Computed values

## Be2Hf(11-20) slab in #191, film thickness 3.8 Å
optB86b-vdW results
remark: doubtful: it includes the strain energy of another functional's geometry
E_surf: 2.61 J/m2

## SrZn2P2(101) slab in #139, film thickness 11.2 Å
r2SCAN+D4 results
electron affinity: 3.64 eV